DFT results

Crystal & Case & Method & Remark & Atoms-in-molecules (AIM) charge on Mo in the ground state [e] & Bader atomic charge q(Mo) in the core-hole final state, hole charge counted [e] \\
\hline
Mo(110) surface with a 1/2 ML (2×1) oxygen overlayer in threefold sites & surface Mo atom (bonded to O and 10 Mo, and to S of the adsorbate; 1.1 Å below the adsorbate-free surface's top heavy atom) beside intact adsorbed EtSH, coverage 0.89 × 10¹⁴ cm⁻² & r²SCAN on r²SCAN+rVV10 geometries & at best metastable, as a reacted form is lower & 0.49 & 0.04 \\